Computed values

DFT-LDA predicts that fluorine-site oxygen in F₂Hg₃S₂ (I2₁3, No. 199) (25% O) has a total spin magnetic moment of the cell of 1 Bohr magnetons and a highest spin magnetic moment among all atomic sites of 0.409 Bohr magnetons.
optB88-vdW predicts that a neutral bromine vacancy (next to 2 Mg) in Br₅CsMgRb₂ (Immm, No. 71) (36-atom cell) (remark: doubtful) has a total spin magnetic moment of the cell of 0.000 Bohr magnetons and a highest spin magnetic moment among all atomic sites of 0.000 Bohr magnetons.
r²SCAN predicts that zinc-site tantalum in chalcopyrite zinc tin arsenide (1 in 8) (remark: doubtful: the moment doesn't fit the electron count, so bands are partly filled on this k-mesh) has a total spin magnetic moment of the cell of 1.667 Bohr magnetons and a highest spin magnetic moment among all atomic sites of 0.752 Bohr magnetons.
r²SCAN predicts that oxygen-site hydrogen in B₂CrGaO₆ (R3̄, No. 148) (1 in 24) has a total spin magnetic moment of the cell of 13 Bohr magnetons and a highest spin magnetic moment among all atomic sites of 3.653 Bohr magnetons.